First-principles data

When Hf2TiNb3C2 (space group No. 156) is calculated with PET-OMat-S (machine-learned potential), the volume per atom is 16.1 A^3/atom.